Simulation summary

Compound, System, Functional, Remark, Mean energy of the lowest minority-spin W d level in the conduction band (above the valence band edge) [eV], Bottom of the lowest minority-spin W d level in the conduction band (above the valence band edge) [eV], Top of the lowest minority-spin W d level in the conduction band (above the valence band edge) [eV], Filling of the lowest minority-spin W d level in the conduction band [%], Share on W of the lowest minority-spin W d level in the conduction band [%]
SnO2 (P42/mnm) with W on 6.25% of the Sn sites (1.7×10²¹ cm⁻³), "periodic array of neutral dopants, at the undoped r2SCAN lattice, no spin-orbit coupling", HSE06 on r2SCAN geometries, "not checked against measurements; dopant states pin the Fermi level, so the carrier count is an estimate", 5.52, 5.48, 5.57, 0.0, 49